First-principles data

gas-phase protolysis Mo(CH2CHCH2)Cp(CO)2 + HCl → Mo(CH2CHCH2)Cl(CO)2 + CpH
functional: ωB97M-V//ωB97X-D3(BJ)
remark: this method missed its lab check on transition metals' reaction enthalpies
reaction enthalpy ΔH$_r$ (298 K): 120.3 kJ/mol
ΔG$_r$ at 1 bar and 100 °C: 101.6 kJ/mol
ΔG$_r$ at 1 bar and 200 °C: 96.7 kJ/mol
ΔG$_r$ at 1 bar and 300 °C: 92.0 kJ/mol
ΔG$_r$ at 1 bar and 400 °C: 87.4 kJ/mol

gaseous GeHMe3, name: trimethylgermane
functional: CCSD(T)//ωB97X-D3(BJ)
remark: not checked against measurements
VIE: 10.50 eV
adiabatic ionization energy (AIE): 9.39 eV

amorphous multicomponent oxide with In, Ga and Zn cations in a mole ratio of 3:1:2, O atom (bonded to 1 In, 1 Ga and 1 Zn at 1.80 to 2.12 Å), pristine, quenched model 7
functional: r²SCAN with semicore states
remark: such values missed their lab check; a learned potential made the glass
¹⁷O quadrupolar coupling constant C_Q: 5.04 MHz

organosilicate glass (SiCOH) with one methyl group to each Si (modelled as Si22C22O33H66), reaction Si-O + HBr → Si-Br + H-O of one molecule with one Si-O bond, at one 1.65 Å bond picked for a low product, with the attacked Si bonded to 3 O and 1 C, and the leaving O to 2 Si at an angle of 128° to the bond, in the product
functional: r²SCAN+rVV10
remark: the glass is a bond-switching model
d(Si–O) between the attacked and leaving atoms: 3.79 Å
Si···Br separation of the attacked centre and the guest molecule's Br: 2.25 Å
distance d(Br–H) between the molecule's Br and the H being transferred: 2.61 Å
distance between the leaving O and the transferred H: 0.97 Å

gas-phase reaction FeCpH(CO)2 → FeH(CO)2 + Cp
functional: a collision-limit estimate on PBE0-D3(BJ)
remark: not checked against measurements; a ground state's spin is unsure
upper-limit estimate of log10(k$_∞$ / s⁻¹) at T = 200 °C: -19.9
upper-limit estimate of log10(k$_∞$ / s⁻¹) at T = 300 °C: -12.4
upper-limit estimate of log10(k$_∞$ / s⁻¹) at T = 400 °C: -7.1

amorphous phase of InGaZnO$_4$ (270 K/ps quench), Zn atom (bonded to 5 O; 3.49 Å from the defect) at interstitial H (charge -1; as a hydroxyl; nearest metals Ga at 2.4 Å, In at 2.5 Å, Zn at 2.5 Å, In at 2.8 Å and In at 2.8 Å)
functional: HSE06 on r²SCAN geometries
remark: such values missed their lab check; a learned potential made the glass; metals trap two of the electrons, and in HSE06 such forms are almost never as stable as charge +1; includes a lasting rearrangement of the glass; the sign means little, as η is near 1
⁶⁷Zn C_Q: 12.8 MHz

isolated neutral As–Sr atom pair, lowest-energy spin-unrestricted solution found
functional: scalar-relativistic r²SCAN
remark: spin-contaminated, so the true ground state's may differ
number of spin-up minus spin-down electrons with the atoms 0.4 Å apart: 1

zinc blende Zn$_{0.67}$Mg$_{0.33}$O doped with Ti on 2.08% of cation sites, charge-compensated by cation vacancies on 2.08% of cation sites, zero pressure, one Zn$_{30}$Mg$_{16}$TiO$_{48}$ SQS
functional: DFT-r2SCAN
remark: not checked against measurements
energy relative to the wurtzite phase: 34.0 meV per formula unit